Computed values

Task: estimate the r2SCAN result for La3CuSn2 in Pnma.
Answer: μ_0M_s 0.12 T and spin polarization P at the Fermi energy 67 %

Q: What does r2SCAN give for Fr2NaCaF6 in Fm-3m?
A: The μ_0M_s is 0.062 T and the spin polarization P at the Fermi energy is -100 %.

Task: estimate the r2SCAN+U result for Tl2MgCrF6 in I4/mmm.
Answer: μ_0M_s 0.33 T

Task: estimate the r2SCAN result for Mn4Ni15Zn in P4/mmm.
Answer: μ_0M_s 1.22 T and spin polarization P at the Fermi energy -38 %

Q: What does r2SCAN give for Sc5Ga2Te2 in Cmce?
A: The μ_0M_s is 0.17 T and the spin polarization P at the Fermi energy is 83 %.

Q: What does r2SCAN give for Na2CdAcF8 in Pmmm?
A: The μ_0M_s is 0.067 T and the spin polarization P at the Fermi energy is -100 %.

Q: What does r2SCAN+rVV10 give for Li3GdI2Br4 in C2?
A: The μ_0M_s is 0.29 T.

Task: estimate the r2SCAN+rVV10 result for C22H28CuN2O10 in P-1.
Answer: μ_0M_s 0.021 T

Q: What does r2SCAN+U+rVV10 give for KPbCo2Cl8 in R-3?
A: The μ_0M_s is 0.25 T and the spin polarization P at the Fermi energy is 7 %.

Task: estimate the r2SCAN+rVV10 result for K2LiPuCl6 in P21/c.
Answer: μ_0M_s 0.22 T

Q: What does r2SCAN+rVV10 give for IrOF2 in Pca21?
A: The μ_0M_s is 0.22 T and the spin polarization P at the Fermi energy is 58 %.

Task: estimate the r2SCAN+rVV10 result for Ba3MgUS6 in R-3c.
Answer: μ_0M_s 0.081 T

Q: What does r2SCAN+U give for 6H-Ba3FeIr2O9?
A: The μ_0M_s is 0.46 T and the spin polarization P at the Fermi energy is -99 %.

Q: What does r2SCAN give for K6InF12 in R-3?
A: The μ_0M_s is 0.097 T.

Task: estimate the r2SCAN+rVV10 result for C18H22CuN4O6 in P-1.
Answer: μ_0M_s 0.025 T

Q: What does r2SCAN+rVV10 give for KLiRuCl6 in P-31c?
A: The μ_0M_s is 0.10 T.

Task: estimate the r2SCAN result for Sc5Sn in Cmmm.
Answer: μ_0M_s 0.23 T and spin polarization P at the Fermi energy 36 %

Q: What does r2SCAN+rVV10 give for Cs2PuI2Cl2 in I4/mmm?
A: The μ_0M_s is 0.24 T and the spin polarization P at the Fermi energy is 100 %.

Task: estimate the r2SCAN result for Li3PaPu2S6 in C2/m.
Answer: μ_0M_s 0.54 T and spin polarization P at the Fermi energy 100 %

Task: estimate the r2SCAN+rVV10 result for Tl3Sc2PaTe6 in C2/m.
Answer: μ_0M_s 0.060 T and spin polarization P at the Fermi energy 98 %

Q: What does r2SCAN give for Am2CrGa6 in Fm-3m?
A: The μ_0M_s is 0.67 T and the spin polarization P at the Fermi energy is 25 %.

Q: What does r2SCAN give for Ti3Co4Zn in R-3m?
A: The μ_0M_s is 0.23 T and the spin polarization P at the Fermi energy is 96 %.

Q: What does r2SCAN+rVV10 give for Rb2NaZnAs2 in Ibam?
A: The μ_0M_s is 0.055 T and the spin polarization P at the Fermi energy is -32 %.

Q: What does r2SCAN+rVV10 give for Cs2NbTe3 in Cmcm?
A: The μ_0M_s is 0.045 T.

Q: What does r2SCAN+U give for ZnNi2O4 in I41/amd?
A: The μ_0M_s is 0.34 T.

Task: estimate the r2SCAN result for CuRuF6 in P-1.
Answer: μ_0M_s 0.35 T

Task: estimate the r2SCAN+U result for SrMnF6 in R-3m.
Answer: μ_0M_s 0.35 T

Q: What does r2SCAN give for Ba6PtIn2 in P21/c?
A: The μ_0M_s is 0.055 T and the spin polarization P at the Fermi energy is -94 %.

Task: estimate the r2SCAN result for ScZrTi in P-3m1.
Answer: μ_0M_s 0.12 T and spin polarization P at the Fermi energy -12 %

Task: estimate the r2SCAN result for LaScCo10 in Pmmm.
Answer: μ_0M_s 1.09 T and spin polarization P at the Fermi energy -62 %

Task: estimate the r2SCAN result for Sc2MgCo in P4/mmm.
Answer: μ_0M_s 0.15 T and spin polarization P at the Fermi energy 89 %

Task: estimate the r2SCAN result for ordered Ba0.8Sr0.2 in I4/m.
Answer: μ_0M_s 0.004 T and spin polarization P at the Fermi energy 51 %